First-principles data

- Sn₂ZnO₃ (space group No. 59), 2D sheet, 1 layer thick: rVV10 energy of formation -1.25 eV/atom
- PtPd₆Ag (space group No. 123), neutral platinum antisite on the palladium site (PtPd) (next to 2 Ag, 8 Pd and 2 Pt), vs. pure elements, 32 atoms/cell: DFT-HSE06 (remark: doubtful: it includes the strain energy of another functional's geometry) defect formation energy -0.04 eV
- Sb2OS2 (space group Cmc21), (100) surface, 3.9 Å film: DFT-HSE06 (remark: doubtful: the cells may differ in a second way, such as a distortion that only some of them made, so their differences needn't come from the stated change) ionization energy 5.99 eV
- In4Ga4Se7Te (space group Pm): MS-PBEl (remark: doubtful: it includes the strain energy of another functional's geometry) energy of formation -0.47 eV/atom
- RuAsSe (space group P21), (001) surface, 8.5 Å film: DFT-r2SCAN mean distance to the nearest neighbour 2.376 Å, distance between the film's outermost nuclei 6.684 Å, shortest distance between two atoms 2.323 Å
- CoNiSi₄ (space group No. 59), aluminum substituting for cobalt (AlCo), 1 out of 4: DFT-PBEsol density of states within about 0.4 eV of the Fermi level 0.326 states/eV per atom
- Ba₂WO₃F₄ (space group No. 9), selenium substituting for oxygen (SeO) (site 3 of 3), 1 out of 12: DFT-HSE06 calculated widest gap near the Fermi level 3.489 eV, calculated gap between filled and empty levels 3.489 eV
- Li₂TlMnBr₆ (space group No. 2), (100) surface, slab thickness = 15.6 Å: DFT-PBEsol (remark: doubtful: the cells may differ in a second way, such as a distortion that only some of them made, so their differences needn't come from the stated change) ionization energy 6.00 eV